Calculated properties

1. In2S3 (I41md): r2SCAN+rVV10, for one domain at 0 K magnitude of the longitudinal piezoelectric coefficient d_33 along c 5.7 pC/N
2. Ca4ZnO5 (I4, tetragonal): r2SCAN, for one domain at 0 K magnitude of the longitudinal piezoelectric coefficient d_33 along c 7.7 pC/N